Computed values

GGA-PBEsol run on SnCu3 (0001) surface (P6_3/mmc, no. 194), 8.5 Å thin film finished: surface energy = 1.13 J m⁻²
GGA-PBE run on Co2Hf3Ge3 (001) surface (Cmcm, no. 63), 13.2 Å thin film (remark: doubtful: it includes the strain energy of another functional's geometry) finished: surface energy = 1.58 J m⁻²
GGA-PBE run on NiPd (100) surface (Pmmn, no. 59), 9.4 Å thin film finished: surface energy = 1.77 J m⁻²
PBE+D3 run on Mg2SnSiN4 (I-4), (100) surface, 4.7 Å film finished: IP = 4.26 eV
DFT-LDA run on Janus SnSSe (P3m1), sheet, 1 layer (remark: doubtful) finished: CBM depth below vacuum = 5.69 eV
GGA-PBE run on Zn2Mg2S3Te (Amm2, no. 38), Ga_Zn, substituted fraction x = 1/8 finished: cell length a = 4.084 Å, length of lattice vector b = 8.198 Å, lattice constant c = 11.59 Å, mean dopant-site bond length (CN = 4) = 2.587 Å, relative change in volume per atom = 1.197 %
DFT-LDA run on boron subphosphide (0001) surface (R-3m, no. 166), 7.9 Å thin film finished: IP = 5.57 eV
GGA-PBE run on AgCd (P-6m2), (11-20) surface, 9.0 Å film (remark: doubtful: it includes the strain energy of another functional's geometry) finished: surface energy = 0.66 J m⁻²